Sr2CaN (Immm, No. 71) by r²SCAN+rVV10 → formation energy -0.53 eV per atom
Sc0.75Mo0.25N (Fm-3m, No. 225), disordered solid solution by r²SCAN → formation energy -1.76 eV per atom
Bi3In3S8 (R-3m, No. 166) by r²SCAN+rVV10 → formation energy -0.49 eV per atom
Cu2Zn0.5Mn0.5SiS4 (Pmn21, No. 31), disordered solid solution by r²SCAN → formation energy -0.69 eV per atom
KMo2O2Cl6 (C2/m, No. 12) by r²SCAN+U+rVV10 → formation energy -1.54 eV per atom
Sn0.743Sr0.257Te (Fm-3m, No. 225), disordered solid solution by r²SCAN+rVV10 → formation energy -0.70 eV per atom
Ba2CuO3 (Immm, No. 71) by r²SCAN → formation energy -2.19 eV per atom
SrZr0.125Sn0.875O3 (Pnma, No. 62), disordered solid solution by r²SCAN → formation energy -2.62 eV per atom
CoRh2Se4 (C2/m, No. 12) by r²SCAN → formation energy -0.44 eV per atom
PtSe1.257S0.743 (P-3m1, No. 164), disordered solid solution by r²SCAN+rVV10 → formation energy -0.44 eV per atom
HfN0.733C0.267 (Fm-3m), random alloy by r²SCAN → formation energy -1.72 eV per atom
GdTa0.375Nb0.625O4 (C2/c, No. 15), disordered solid solution by r²SCAN → formation energy -3.45 eV per atom
HgTe0.486S0.514 (F-43m, No. 216), disordered solid solution by r²SCAN+rVV10 → formation energy -0.16 eV per atom
Hf4C3N (R-3m, No. 166) by r²SCAN → formation energy -1.34 eV per atom
ScMg0.733Al0.267 (Pm-3m, No. 221), disordered solid solution by r²SCAN → formation energy -0.17 eV per atom
Mg1.762Ni0.238Si (Fm-3m, No. 225), disordered solid solution by r²SCAN (remark: The cell didn't keep the structure that is given, since its atoms moved up to 1.0 Å from their sites, so its values are those of a distorted form) → formation energy -0.12 eV per atom